Within r2SCAN meta-GGA, an O atom (bonded to 3 In and 1 Ga; 3.99 Å from the defect) at interstitial H (charge +1; as a hydroxyl; nearest metals Ga at 2.3 Å, Ga at 2.3 Å, Zn at 2.5 Å, In at 2.9 Å and In at 3.0 Å) in amorphous InGaZnO4 of low density (5.53 g/cm³) (remark: such values missed their lab check; a learned potential made the glass; includes a lasting rearrangement of the glass) is found to have a quadrupole coupling C_Q of ¹⁷O of -2.13 MHz and a field-gradient asymmetry η of 0.19.

An O atom (bonded to 2 In and 2 Zn at 2.04 to 2.28 Å) in amorphous InGaZnO_x (In/Ga/Zn molar ratio 4/1/1) (defect-free, quenched sample 1) was studied in r2SCAN meta-GGA (remark: such values missed their lab check; a learned potential made the glass), where its quadrupole coupling C_Q of ¹⁷O equals 1.76 MHz and its field-gradient asymmetry η equals 0.60.